Calculated properties

Formula, Space group, Case, Method, Remark, Surface energy [J/m²], experimental value
Ti2CoGa3, P63/mmc, "(10-10) surface, 13.0 Å film", PET-OMat-S (machine-learned potential), -, 1.30, -
SrAuP (100), I-4m2, 8.6-Å-thick slab, r²SCAN, -, 0.97, -
Rh2Pt (100), Pnma, 8.1-Å-thick slab, HSE12s, doubtful: it includes the strain energy of another functional's geometry, 2.32, -
Ag2CrGaF8 (010), Cmmm, 7.6-Å-thick slab, r²SCAN, -, 0.13, -
AlSb (101), P42/mnm, 11.3-Å-thick slab, r2SCAN+D3(BJ), -, 0.69, -
GaAs (100), P42/mnm, 13.8-Å-thick slab, PBEsol, -, 0.44, "GaAs (F-43m): surface energy = 0.73 J/m² (single crystal, (110) face, indentation bend fracture)"
Ti2V4W3, P-3m1, "(0001) surface, 8.0 Å film", MACE-MPA-0 (machine-learned potential), -, 3.30, -
NbSn2 (100), I4/mcm, 10.3-Å-thick slab, PBEsol, -, 1.71, -
CrRh2, Cmcm, "(010) surface, 6.8 Å film", HSE06, doubtful: it includes the strain energy of another functional's geometry, 2.99, -
VAu8 (110), I4/mmm, 18.5-Å-thick slab, r²SCAN, not the ground state, 0.93, -
IrB (001), Pnma, 8.1-Å-thick slab, SCAN+rVV10, doubtful: it includes the strain energy of another functional's geometry, 2.95, -
ZrPd5In4 (110), P4/mmm, 4.7-Å-thick slab, HSE06, doubtful: it includes the strain energy of another functional's geometry, 0.95, -
Mg2Au2Ag, P4/mbm, "(101) surface, 11.9 Å film", HISS, doubtful: it includes the strain energy of another functional's geometry, 0.96, -
SnGeSeTe (11-20), R3m, 4.2-Å-thick slab, SevenNet-l3i5 (machine-learned potential), -, 0.16, -
Pt3Pd2Ga (010), C2/m, 8.4-Å-thick slab, r²SCAN, -, 1.81, -
Ca3Ga2Ge2 (010), Immm, 6.7-Å-thick slab, r²SCAN, -, 1.07, -
ordered Cd0.5Hg0.5Te (110), I-42d, 11.5-Å-thick slab, PBEsol, -, 0.23, -
TiNbAu (001), P4/nmm, 9.2-Å-thick slab, PET-MAD-S 1.6 (machine-learned potential), -, 1.41, -
SrRh2As2 (100), P21/c, 8.4-Å-thick slab, r²SCAN, -, 0.82, -
LuCuAs2 (100), P4/nmm, 5.7-Å-thick slab, r2SCAN+SOC, doubtful: it includes the strain energy of another functional's geometry, 1.34, -
ordered AgTe0.5S0.5 (110), Cmc21, 4.1-Å-thick slab, PBEsol, -, 0.29, -
hexagonal perovskite CsVCl3 (10-10), -, 12.4-Å-thick slab, r²SCAN, not the ground state, 0.13, -
Pt7Ni2 (11-20), P-31m, 4.7-Å-thick slab, r²SCAN, -, 2.01, -
FePtCu2 (100), I-4m2, 3.7-Å-thick slab, r2SCAN+rVV10, doubtful: it includes the strain energy of another functional's geometry, 2.22, -
hexagonal Gd2O3, P-3m1, "(11-20) surface, 5.6 Å film", PBEsol+SOC, -, 1.46, -
KAuSe (010), Cmcm, 4.1-Å-thick slab, PBEsol, -, 0.21, -
NiAgIn2 (010), Imm2, 8.6-Å-thick slab, PET-OMat-S (machine-learned potential), "doubtful: the cells may differ in a second way, such as a distortion that only some of them made, so their differences needn't come from the stated change", 0.72, -
DyAgTe2 (001), P-421m, 4.7-Å-thick slab, r²SCAN, doubtful: the cell isn't fully relaxed, 0.26, -
Pb4CdS5 (100), Immm, 6.1-Å-thick slab, rev-vdW-DF2, doubtful: it includes the strain energy of another functional's geometry, 0.72, -
Y2NiZn (110), Fm-3m, 9.7-Å-thick slab, r²SCAN, -, 1.08, -
Sc2Ga3AlN6 (100), C2/m, 4.5-Å-thick slab, r2SCAN+SOC, -, 2.46, -
BaZnGa (11-20), P63/mmc, 10.9-Å-thick slab, HSE06, doubtful: it includes the strain energy of another functional's geometry, 0.68, -